Computed values

H_i in a-In-Ga-Sn-O (In:Ga:Sn = 1:1:1), mean across sites
functional: r²SCAN
remark: a learned potential made the glass; probably too shallow; leaves out levels buried in the valence band, so may be too shallow
filled Kohn-Sham level of H relative to the conduction band minimum (charge -1): -1.01 eV